First-principles data

| Crystal | Space group | System | Functional | Lowest zone-center optical phonon frequency (negative if imaginary) [cm⁻¹] |
|---|---|---|---|---|
| tetragonal HfPbO3 | No. 99 | lattice parameters set to PbTiO3 values | PBEsol | 60.69 |